Crystal  Symmetry  Functional  net magnetization [μB/atom]
NiFe2TiO6  R3  DFT-PBE  0.00